Calculated properties

Si4GeSn3 (Amm2), neutral Si vacancy (site 1 of 3), 32-atom cell, from the pure elements; PET-OMat-S (machine-learned potential); ΔEf: 1.29 eV
tungstenite (tungsten(IV) sulfide) (P6_3/mmc, no. 194), Pb atom occupying a W lattice site, site fraction 1/8; mBEEF (remark: doubtful: it includes the strain energy of another functional's geometry); ΔE_sub: 6.90 eV
SrTiN2 (P4/nmm), (100) surface, 9.6 Å film; r2SCAN; EA: 1.88 eV
GaAg2Mg6 (P-3m1, no. 164), neutral Mg vacancy defect (next to 3 Ag, 1 Ga and 10 Mg), cell size N_atoms = 36; r²SCAN+SOC; density of states N(E) averaged over approximately EF ± 0.4 eV: 0.289 states/eV per atom
L21 Fe2ZrSi, neutral Zr vacancy defect, 32-atom simulation cell, with respect to the elemental phases; SCAN (remark: doubtful: it includes the strain energy of another functional's geometry); ΔEf: 3.74 eV
AlGa5N6 (C222, no. 21), neutral N vacancy defect (next to 1 Al and 3 Ga), 24-atom simulation cell, with respect to the elemental phases; HSE06 (remark: doubtful: it includes the strain energy of another functional's geometry); ΔEf: 4.44 eV
Zn4Cd4S5Te3 (P3m1, no. 156), neutral Zn vacancy defect (next to 4 Te), cell size N_atoms = 48; vdW-DF2 (remark: doubtful: the moment doesn't fit the electron count, so bands are partly filled on this k-mesh); net spin magnetic moment per cell: 0.503 μB; largest atomic spin magnetic moment: 0.042 μB
full-Heusler AuBa2Sb, neutral Sb vacancy defect, cell size N_atoms = 32; CAM-B3LYP (remark: doubtful); calculated width of the largest electronic gap close to EF: 1.853 eV; calculated energy gap between occupied and unoccupied states: 1.853 eV; net spin magnetic moment per cell: 1 μB